Simulation summary

We ran DFT-r2SCAN on a Ga atom (bonded to 4 O; 3.66 Å from the defect) at an O vacancy (charge 0; the missing O was bonded to 1 In, 1 Ga and 1 Zn; nearest metals In at 1.3 Å, Ga at 1.7 Å, Zn at 3.2 Å, In at 3.4 Å and Zn at 3.5 Å) in amorphous indium gallium zinc oxide with an atomic ratio of In:Ga:Zn = 1:2:1 (remark: not checked against measurements; a learned potential made the glass; includes a lasting rearrangement of the glass; with the core hole its sign may differ) and found that its initial-state Ga 1s binding-energy shift (relative to its element's mean in the defect-free film) is 0.24 eV and its initial-state Ga 1s binding-energy shift (relative to the same atom without the defect) is -0.38 eV. We ran r2SCAN+rVV10 on the short-circuited W(110)/Pca2_1-Hf0.5Zr0.5O2(001)/W(110) heterostructure (8 cation planes thick, ordered alloy, bcc W strained to fit the film, abrupt single-domain model, polarization counted from cubic fluorite, polarized from bottom to top, with one added O atom between cation planes 7 and 8 from the bottom, one per 79 Å², neutral cell, planes counted from the interface that the polarization points away from) (remark: not checked against measurements) and found that its mean cation Bader charge in cation plane 1 is 2.45 e, its mean cation Bader charge in cation plane 2 is 2.67 e, its mean cation Bader charge in cation plane 3 is 2.67 e, its mean cation Bader charge in cation plane 4 is 2.67 e, its mean cation Bader charge in cation plane 5 is 2.67 e and its mean cation Bader charge in cation plane 6 is 2.67 e. When Os_Si in beta-silicon nitride (charge +1, spin 1/2, about Cs symmetry, nucleus: Si with 4 N at 1.71 to 1.75 Å, 3.06 Å from the atom with the most spin, mean of 2 alike) is calculated with DD-PBE0 on HSE06 geometries, the net spin on the atom (in its Voronoi cell) is 0.004 electrons. When V_As near the Al2O3/As-terminated GaAs(001) interface (3.6 Å into the GaAs from interface 1, the upper As-terminated (001) face of GaAs against Al2O3, at a site bonded to 4 Ga) is calculated with HISS (remark: one site in one model; shallow levels aren't counted; includes a wider rearrangement of the stack; the defect moves or rebonds away from this site), the stable charge with the Fermi level at the VBM of GaAs is 3 e and the stable charge with the Fermi level at the CBM of GaAs is -3 e. We ran r2SCAN+rVV10 on tetragonal (P42/nmc) HfO2 co-doped with 6.25 at.% Ba and 12.5 at.% Ta (cation basis) (stress-free, one quasi-random Hf26Ta4Ba2O64 cell) (remark: the tetragonal cell is distorted, and is tetragonal only on average) and found that its effective coordination number of Ta is 5.9, its mean bond length of Ta is 2.008 Å, its effective coordination number of Hf is 6.4, its mean bond length of Hf is 2.127 Å, its effective coordination number of Ba is 7.9 and its mean bond length of Ba is 2.569 Å. We ran DFT-r2SCAN on the 72 In atoms in In2O3 in the amorphous phase (defect-free, quenched sample 6) (remark: such values missed their lab check, which had only other elements; a learned potential made the glass) and found that its mean size of the quadrupole coupling C_Q of ¹¹⁵In (over all) is 191 MHz, its mean size of the quadrupole coupling C_Q of ¹¹⁵In (over the 3 bonded to 4 O) is 231 MHz, its mean size of the quadrupole coupling C_Q of ¹¹⁵In (over the 25 bonded to 5 O) is 206 MHz and its mean size of the quadrupole coupling C_Q of ¹¹⁵In (over the 43 bonded to 6 O) is 181 MHz. When Ru_In in zinc-blende indium phosphide (F-43m) (net spin 0 μB at charge +1 and 1 μB at charge 0) is calculated with DFT-r2SCAN (remark: such energies were too low in their lab check), the vertical emission energy if radiative (electron capture at charge +1) is 0.19 eV, the vertical photoionization energy (electron release from charge 0) is 0.50 eV, the vertical emission energy if radiative (hole capture at charge 0) is 0.53 eV and the vertical photoionization energy (hole release from charge +1) is 0.84 eV. We ran RPBE on r2SCAN geometries on one impact of a neutral 50 eV Ar atom on free-standing single-layer hexagonal BN (incident at 75° from the normal, on a line that passes 1.75 Å from N at the top and 1.78 Å from B at the top, slab at 0 K, at the moment of the greatest force on the projectile) (remark: not checked against measurements; one trajectory, not a mean) and found that its potential energy (relative to the slab at rest and the projectile far away) is 3.25 eV. When an N atom (in FN; bonded to F, and to Si and Ge of the surface) of reacted NF3 (split into FN (on Ge and Si), F (on Si) and F (on Ge)) on Cl:Si0.5Ge0.5(100)-(2×1) with both atoms of every dimer singly Cl-terminated (coverage 0.82 per nm²) is calculated with HSE06 ΔSCF on r2SCAN+rVV10 geometries (remark: one random arrangement of the alloy; other products may be lower; less sure, as electrons probably drifted into a level that the hole pulls down), the core-level N 1s binding energy (from the vacuum level of the adsorbate-free surface, calibrated to one measured line) is 405.00 eV. When the reaction Al(EtCp)(CH3)* → Al(EtCp)* + CH3* on Al-terminated NiAl(100) is calculated with r2SCAN+rVV10//rev-vdW-DF2 (remark: the same calculation in rev-vdW-DF2 missed its lab check; an adsorbate's ring lies on the surface, and has nearly left its metal), the activation barrier from the adsorbed reactant is 0.50 eV. When gaseous Sc(vinyl)3 (name: trivinylscandium) is calculated with ωB97X-D3(BJ), the Sc-C distance (center to ligand) is 2.143 Å, the smallest C-Sc-C angle is 120 degrees and the largest C-Sc-C angle is 121 degrees. When S trapped at a vacancy of Pt in PtAl2 (Fm-3m) (S next to 8 Al, including the vacancy's formation, S taken from S2 gas, removed Pt referred to the pure element) is calculated with r2SCAN+rVV10 on rescaled r2SCAN geometries (remark: not checked against measurements), the solution energy (without zero-point energy) is 0.43 eV and the solution energy (with zero-point energy from r2SCAN) is 0.44 eV. We ran rev-vdW-DF2 on NbI5 adsorbed on Si-terminated NbSi2(10-12) precovered with 5.2 I per nm² (1.53 nm² cell) (remark: this method missed its lab check on clean surfaces; it may split as it lands) and found that its adsorption energy (negative if bound) is -1.09 eV. We ran non-spin-polarized r2SCAN+rVV10//rev-vdW-DF2 on the reaction AlBrI2* → AlBrI* + I* on D023-ZrAl3(110) (remark: the same calculation in rev-vdW-DF2 missed its lab check; these minima needn't be the lowest) and found that its forward barrier from the local minimum just before the transition state is 0.029 eV and its reverse barrier from the local minimum just after the transition state is 0.230 eV. We ran harmonic transition-state theory on RPBE//rev-vdW-DF2 on acac loss from adsorbed Ru(acac)2(CO)2, giving Ru(acac)(CO)2* and acac*, over Ru(0001) at a precoverage of 5.0 O atoms per nm² (1.59 nm² cell, acac: acetylacetonate) (remark: a lower path may have been missed; any barrier to entering the layer is left out; DFT didn't follow the whole path; may be too fast, as any rise to the separated fragments isn't counted) and found that its log10 of the reaction probability per collision from the gas (300 °C, if the layer doesn't block it) is -21.9. We ran r2SCAN+rVV10 on the removal of one surface atom as WBr4(g) on initially bare W(110), after adsorbing 4.7 Br per nm² (0.85 nm² cell) (remark: not checked against measurements; an upper bound) and found that its removal energy (at the easiest site found, with any ligands taken from the surface) is 11.14 eV. We ran r2SCAN+rVV10 on the etch step (*O)2Si(OH)2 + H2O(g) → (*O)Si(OH)3 + *OH (H2O breaking the Si-O back bond; once the site has reacted with 1 H2O) on SiO2 (amorphous, free surface OH: 1.4 nm⁻²) (at the Si that starts bonded to O at 1.61, O at 1.63, O at 1.63 and O at 1.64 Å, whose 1.61 Å bond breaks, 1.45 nm² cell) (remark: one patch of a glass that a learned potential made; one site of one small amorphous model; the surface is metastable, as it has a lower form) and found that its zero-point correction to the activation barrier (from the adsorbed state) is -0.07 eV, its zero-point correction to the transition-state energy (relative to the separated reactants) is 0.04 eV, its zero-point correction to the adsorption energy before reaction is 0.11 eV and its zero-point correction to the reaction energy (from the separated reactants to the product) is 0.07 eV. We ran DFT-HSE06 on Ag_Si in zinc-blende silicon carbide (3C polytype, charge -1, spin 1, about C3v symmetry, nucleus: Si with 4 C at 1.81 to 1.90 Å, 3.8 Å from the atom with the most spin, mean of 3 alike) (remark: the isotropic part lacks core polarization) and found that its principal ²⁹Si hyperfine value (smallest in size) is -3.42 MHz, its principal ²⁹Si hyperfine value (middle in size) is -3.49 MHz and its principal ²⁹Si hyperfine value (largest in size) is -4.63 MHz. We ran r2SCAN with HSE06 band edges on Ge on As's site in InAl3As4 (P-43m) (an ordered alloy, in the growth that favours it most, with chemical potentials relative to the elements of 0 eV for Ge and -0.78 eV for As) (remark: the defect may not keep this charge in a larger cell; not checked against measurements) and found that its formation energy with Fermi level at valence band top (charge +2) is 1.86 eV. When a lone Sn ad-atom on Mo(100) is calculated with transition-state theory on PBEsol (remark: the same calculation in r2SCAN+rVV10 missed its lab check on barriers), the rate per path of hopping in the easiest direction (25 °C) is 1.4e-09 s⁻¹, the rate per path of hopping in the easiest direction (100 °C) is 2.6e-05 s⁻¹, the rate per path of hopping in the easiest direction (250 °C) is 2.0 s⁻¹ and the rate per path of hopping in the easiest direction (400 °C) is 1000 s⁻¹. We ran DFT-PBEsol on the band of the symmetric Si-C stretch of CH3 bonded to Si (one mode per cell) at the reacting site after the step O-H* + SiMe3(NMe2) → O-SiMe3* + HNMe2 on TiN(111) with 1 ML O in the next-layer N positions and H on one third of the O (0.9 nm² cell) (remark: not checked against measurements; an idealized termination; the product may have lower forms) and found that its infrared intensity (per cell, field normal to the surface) is 2.9 km/mol. When an ordered monolayer of the phosphonic acid C11H23O3P (R-PO(OH)2 → RPO3H* + H*, R = undec-10-enyl, H* on a surface anion) on bare m-HfO2(001) surface (3.79 molecules per nm², 1 per cell) is calculated with rev-vdW-DF2 (remark: this kind of calculation missed its lab check; such changes were mostly too negative; the surface may rebuild to a lower form; includes a rearrangement of the surface), the change in work function on coating (the step in the vacuum level, with no band bending) is -1.28 eV. We ran r2SCAN-D4//ωB97X-D3(BJ) on the gas-phase ligand exchange Hf(CH3O)4 + Zn(C2H5)2 → Hf(C2H5)(CH3O)3 + Zn(C2H5)(CH3O) (remark: not checked against measurements) and found that its reaction enthalpy at 298 K is 103.9 kJ/mol. We ran r2SCAN on r2SCAN+rVV10 geometries on a Zr atom (in Cl2Zr; bonded to 2 Cl, and to 3 O of the surface) of the adsorbed product of the step O-H* + O-ZrCl3* → (O)2ZrCl2* + HCl (earlier: ZrCl4 binds at O-H and loses Cl as HCl) on amorphous InGaZnO4 with a surface OH density of 6.9 nm⁻² (coverage 0.86 per nm²) (remark: one small patch, and a learned potential made the glass; the surface is metastable, as it has a lower form; the product may have lower forms) and found that its Bader charge of Zr (ground state) is 2.47 e, its Bader charge of Zr (with the core hole, counting its charge) is 2.48 e and its adsorbate's gain of Bader electrons with the core hole (which overstates the charge transfer) is 0.64.